formula, theory, energy of formation [eV/atom]
A15 Nb3Ga, SevenNet-0 (machine-learned potential), -0.19